Crystal; Space group; System; Theory; Remark; Result
hexagonal TiS; P-6m2, no. 187; -; BLYP; doubtful; electronic density of states near the Fermi level (within about 0.2 eV) 0.234 states/eV per atom
cubic NiSi2(111); Fm-3m, no. 225; thickness t = 9.4 Å; DFT (LDA); -; electronic density of states near the Fermi level (within about 0.2 eV) 0.371 states/eV per atom
rock salt VC(001); -; thickness t = 18.5 Å; DFT (r2SCAN); -; electronic density of states near the Fermi level (within about 0.2 eV) 0.517 states/eV per atom
hexagonal TaSe2; P6_3/mmc, no. 194; free-standing 2D crystal, 2-layer stack; DFT (r2SCAN); -; electronic density of states near the Fermi level (within about 0.2 eV) 0.770 states/eV per atom
orthorhombic HfNiSi2(100); Pmn2_1, no. 31; thickness t = 5.7 Å; DFT (r2SCAN); -; electronic density of states near the Fermi level (within about 0.2 eV) 0.583 states/eV per atom
YCuCoP2; I-4m2; -; DFT-PBE; -; "electronic density of states near the Fermi level (within about 0.2 eV) 0.346 states/eV per atom; Hill-averaged shear modulus GH 74.21 GPa; VRH Young's modulus 188.2 GPa; elastic stiffness constant C11 240.3 GPa; elastic stiffness constant C12 69.02 GPa; elastic stiffness constant C13 98.44 GPa"
C54 TiGe2(010); Fddd, no. 70; thickness t = 8.5 Å; DFT-PBEsol; -; electronic density of states near the Fermi level (within about 0.2 eV) 0.531 states/eV per atom
TiSi; -; (100) film, about 7 Å thick, with Zr for the outermost Ti; r2SCAN+rVV10; -; electronic density of states near the Fermi level (within about 0.2 eV) 0.470 states/eV per atom
InGaAsSb; P3m1; -; DFT-PBE; -; electronic density of states near the Fermi level (within about 0.2 eV) 0.119 states/eV per atom
rhombohedral AgAl; R-3m, no. 166; -; DFT-PBE; -; electronic density of states near the Fermi level (within about 0.2 eV) 0.363 states/eV per atom
monoclinic Pt4Pd(100); C2/m, no. 12; thickness t = 8.0 Å; DFT-PBEsol; -; electronic density of states near the Fermi level (within about 0.2 eV) 1.714 states/eV per atom
monoclinic Au3Cd2(001); C2/m, no. 12; thickness t = 4.7 Å; DFT-PBE; doubtful: the k-mesh, or the interpolation on it, may be too coarse; electronic density of states near the Fermi level (within about 0.2 eV) 0.263 states/eV per atom
YPtGa3; I-4m2; (100) surface, 6.1 Å film; DFT-PBEsol; -; electronic density of states near the Fermi level (within about 0.2 eV) 0.507 states/eV per atom
cubic Li2AuGa(110); F-43m, no. 216; thickness t = 8.7 Å; WC; -; electronic density of states near the Fermi level (within about 0.2 eV) 0.271 states/eV per atom
TiNbSi4; Amm2; (010) surface, 7.0 Å film; DFT-PBE; -; electronic density of states near the Fermi level (within about 0.2 eV) 0.488 states/eV per atom
MnNbC2; P63/mmc; (10-10) surface, 12.2 Å film; DFT-PBEsol; doubtful; electronic density of states near the Fermi level (within about 0.2 eV) 0.548 states/eV per atom
NiSi; Pmmn; (100) surface, 13.3 Å film; DFT-PBEsol; -; electronic density of states near the Fermi level (within about 0.2 eV) 0.311 states/eV per atom
orthorhombic ordered NbAs0.5P0.5; Imm2, no. 44; -; revPBE; doubtful; "electronic density of states near the Fermi level (within about 0.2 eV) 0.174 states/eV per atom; average vF 3.149 10⁵ m/s"
rhombohedral W3Re(0001); R-3m, no. 166; thickness t = 3.6 Å; DFT (r2SCAN); -; electronic density of states near the Fermi level (within about 0.2 eV) 1.173 states/eV per atom
monoclinic PtCu3(010); C2/m, no. 12; thickness t = 4.1 Å; DFT-PBEsol; doubtful; electronic density of states near the Fermi level (within about 0.2 eV) 0.508 states/eV per atom
D022 VAl3(100); -; thickness t = 5.7 Å; DFT (r2SCAN); -; "electronic density of states near the Fermi level (within about 0.2 eV) 0.545 states/eV per atom; electron spin polarization in an energy window around EF -31.60 %; max. atomic spin moment ms 1.760 μ_B"
orthorhombic TiMo2Si6; C222, no. 21; -; DFT (LDA); -; electronic density of states near the Fermi level (within about 0.2 eV) 0.374 states/eV per atom
cubic Nb(111); Im-3m, no. 229; thickness t = 17.9 Å; DFT-PBE; doubtful; electronic density of states near the Fermi level (within about 0.2 eV) 1.358 states/eV per atom
L10 MnGa; P4/mmm; -; DFT-PBE; -; "electronic density of states near the Fermi level (within about 0.2 eV) 0.479 states/eV per atom; average vF 5.101 10⁵ m/s; electron spin polarization in an energy window around EF -29.29 %; max. atomic spin moment ms 2.497 μ_B"